DFT results

At the LDA level, trigonal Ru<sub>3</sub>Al<sub>2</sub>Si (P-3m1) (remark: doubtful: it includes the strain energy of another functional's geometry) shows an energy relative to the composition-weighted average of RuAl and RuSi in their Pm-3m forms of -58.36 meV per atom.